Computed values

* a-CH (atomic ratio C:H = 61:39, ρ = 1.654 g/cm³): r2SCAN+rVV10 (remark: a learned potential made the glass; this method failed its lab check; its conductivities tend to be low) κAF at 600 K 1.30 W m-1 K-1
* a-Hf0.67Ti0.23Nb0.1O2.05: r2SCAN+rVV10 (remark: a learned potential made the glass) optical dielectric constant 4.61, εs 21.2
* amorphous indium tin oxide (Sn/(In+Sn) = 0.12): r2SCAN+rVV10 (remark: a learned potential made the glass) optical dielectric constant 4.48, εs 16.4
* amorphous silicon aluminum yttrium boron oxynitride (Si0.54Al0.26Y0.14B0.06O0.795N0.65): r2SCAN+rVV10 (remark: a learned potential made the glass) mean Born effective charge (BEC) on aluminum atoms 2.77 e, mean Born effective charge (BEC) on boron atoms 2.09 e, mean Born effective charge (BEC) on nitrogen atoms -2.31 e, mean Born effective charge (BEC) on oxygen atoms -1.97 e, mean Born effective charge (BEC) on silicon atoms 3.16 e, mean Born effective charge (BEC) on yttrium atoms 3.67 e